crystal, symmetry, method, calculated total extent of surface states into the band gap [eV], calculated extent of occupied surface states into the band gap [eV], calculated energy depth to which empty surface states extend into the bandgap [eV]
Al3SbTe3, C2221, a search for surface states (r2SCAN+rVV10), 0.34, 0.00, 0.34